Calculated properties

DFT-PBEsol predicts that Sr3P2 (C2/m) has a Voigt–Reuss–Hill shear modulus of 17.54 GPa, an E_VRH of 45.24 GPa, a maximum zone-centre vibrational frequency of the computational cell of 285.2 cm-1, a polycrystalline Poisson's ratio ν (Hill average) of 0.289, a speed of sound (longitudinal, polycrystalline) of 4.158 km/s and a transverse acoustic velocity vT in polycrystalline form of 2.263 km/s.
PET-OMAD-S (machine-learned potential) predicts that AlGaScN3 (Imm2) has a Voigt–Reuss–Hill shear modulus of 136.1 GPa, an E_VRH of 338.0 GPa, a polycrystalline Poisson's ratio ν (Hill average) of 0.242, a speed of sound (longitudinal, polycrystalline) of 8.736 km/s, a transverse acoustic velocity vT in polycrystalline form of 5.095 km/s and a Debye temperature ΘD from the average sound velocity of 788.9 K.
PET-MAD-S 1.6 (machine-learned potential) gives PbGe4C (P3m1) a Voigt–Reuss–Hill shear modulus of 12.68 GPa, an E_VRH of 34.06 GPa, a C11 of 86.54 GPa, a C12 of 44.37 GPa, a C13 of 10.67 GPa and a C33 of 48.33 GPa.
DFT-PBEsol gives InHgSbSe (R3m) a Voigt–Reuss–Hill shear modulus of 17.30 GPa, an E_VRH of 45.92 GPa, a C11 of 69.54 GPa, a C12 of 31.04 GPa, a C13 of 29.36 GPa and a C33 of 80.19 GPa.